Ba3ZrHf2O9 in P4/mmm, No. 123 was studied in SevenNet-0 (machine-learned potential), where its ΔEf equals -3.37 eV/atom.